Simulation summary

orthorhombic GaAlPAs in Pmm2, #25 (+1% biaxial strain parallel to (001), zero out-of-plane strain) was studied in PBEsol, where its frequency of the lowest Γ-point optical mode (negative values denote imaginary frequencies) equals 59.93 cm-1.
rhombohedral BiSbSeTe2 in R3m, #160 ((0001) biaxial strain, ε = +2.4%) was studied in PET-OMat-S+D3(BJ) (machine-learned potential), where its frequency of the lowest Γ-point optical mode (negative values denote imaginary frequencies) equals 43.28 cm-1.
GeSi3 in Pmc21 (+6.75% shear strain between [001] and [100]) was studied in PBEsol, where its frequency of the lowest Γ-point optical mode (negative values denote imaginary frequencies) equals 68.69 cm-1.
Al3AsSb2 in P3m1 was studied in PBE, where its frequency of the lowest Γ-point optical mode (negative values denote imaginary frequencies) equals 47.34 cm-1.
rhombohedral ordered Sn0.5Si0.5C in R3m, #160 ((0001) biaxial strain, ε = +1.6%) was studied in PET-OMAD-S (machine-learned potential), where its frequency of the lowest Γ-point optical mode (negative values denote imaginary frequencies) equals 167.2 cm-1.
Within PBE+D3(BJ), trigonal ZrSe2 (zirconium diselenide) in P-3m1, #164 (-4.5% uniaxial deformation along [11-20], cell otherwise fixed) is found to have a frequency of the lowest Γ-point optical mode (negative values denote imaginary frequencies) of 112.7 cm-1.
Within MACE-MPA-0 (machine-learned potential), cubic La2CrMnS6 in Fm-3m, #225 is found to have a frequency of the lowest Γ-point optical mode (negative values denote imaginary frequencies) of -151.4 cm-1.
cubic lanthanum aluminate in Pm-3m, #221 (+1.12% [001]/[110] shear strain) was studied in WC, where its frequency of the lowest Γ-point optical mode (negative values denote imaginary frequencies) equals 152.1 cm-1.
Within PBE, trigonal SiAl2 in P-3m1, #164 (in the GaAl2 lattice) is found to have a frequency of the lowest Γ-point optical mode (negative values denote imaginary frequencies) of 68.12 cm-1.
Within PET-MAD-S 1.6+D3(BJ) (machine-learned potential), a 2D form of GaSe (gallium selenide) (+1.6% uniaxial strain along the shortest lattice vector) is found to have a frequency of the lowest Γ-point optical mode (negative values denote imaginary frequencies) of 53.31 cm-1.
Within PBEsol, carbon dioxide phase V is found to have a frequency of the lowest Γ-point optical mode (negative values denote imaginary frequencies) of 341.8 cm-1, an average high-frequency dielectric constant of 3.227, a n_avg (long-wavelength limit, mean over directions) of 1.796 and a refractive index difference ne − no of -0.008. When CO2 (cubic) is measured, the refractive index is 1.4 (at 589 nm, solid CO2).
Within RPBE, orthorhombic ordered Si0.125Ge0.875 in Pmm2, #25 is found to have a frequency of the lowest Γ-point optical mode (negative values denote imaginary frequencies) of 72.23 cm-1.
orthorhombic CdSnSbBi in Pmm2, #25 was studied in rev-vdW-DF2, where its frequency of the lowest Γ-point optical mode (negative values denote imaginary frequencies) equals -25.84 cm-1.
A sheet of BiSbSe2Te (+1.5% biaxial strain in its plane) was studied in PET-OMat-S+D3(BJ) (machine-learned potential), where its frequency of the lowest Γ-point optical mode (negative values denote imaginary frequencies) equals 47.26 cm-1.
Sn2BiTaO6 in Pmm2 was studied in rVV10, where its frequency of the lowest Γ-point optical mode (negative values denote imaginary frequencies) equals -164.6 cm-1.
tetragonal PtCu2Al3 in P4/mmm, #123 was studied in EAM (force field), where its frequency of the lowest Γ-point optical mode (negative values denote imaginary frequencies) equals 82.01 cm-1.
Within PBEsol, InGa2P3 in Imm2 (at 4 GPa) is found to have a frequency of the lowest Γ-point optical mode (negative values denote imaginary frequencies) of 70.12 cm-1, an average high-frequency dielectric constant of 10.55 and a n_avg (long-wavelength limit, mean over directions) of 3.248.
Within Stillinger-Weber (force field), HgCdSe2 in P3m1 (+1.5% shear strain between [1-100] and [0001]) is found to have a frequency of the lowest Γ-point optical mode (negative values denote imaginary frequencies) of 58.76 cm-1.
Within MACE-MPA-0+D3(BJ) (machine-learned potential), cubic HfNiGe in F-43m, #216 ((001) biaxial strain, ε = -2%) is found to have a frequency of the lowest Γ-point optical mode (negative values denote imaginary frequencies) of 181.5 cm-1.
tetragonal InGaAl2Sb4 in P-42m, #111 was studied in MACE-MPA-0+D3(BJ) (machine-learned potential), where its frequency of the lowest Γ-point optical mode (negative values denote imaginary frequencies) equals 45.14 cm-1.
Within PBE, AlB2-type scandium diboride ([1-100] axis strained uniaxially by -0.5%) is found to have a frequency of the lowest Γ-point optical mode (negative values denote imaginary frequencies) of 414.2 cm-1.
Within revPBE, a 2D form of ordered AlSe0.5S0.5 (in-plane εxx = εyy = +3%) is found to have a frequency of the lowest Γ-point optical mode (negative values denote imaginary frequencies) of 73.97 cm-1.
tetragonal PbHfO2S in P4/mmm, #123 was studied in PBE, where its frequency of the lowest Γ-point optical mode (negative values denote imaginary frequencies) equals -142.6 cm-1.
CuSbTe2 in R3m was studied in PET-OMat-S (machine-learned potential), where its frequency of the lowest Γ-point optical mode (negative values denote imaginary frequencies) equals 20.53 cm-1.